Simulation summary

| Compound | Symmetry | Functional | Cell length a [Å] | Mass density [g cm⁻³] | Mean nearest-neighbour (NN) spacing [Å] | Mean separation ⟨d⟩ between cadmium and its 6 closest neighbors [Å] | experiment |
|---|---|---|---|---|---|---|---|
| pyrite-type CdSe2 | Pa-3 | DFT (PBEsol) | 6.612 | 6.211 | 2.518 | 2.794 | a = 6.615 Å (pyrite type, high-pressure phase) |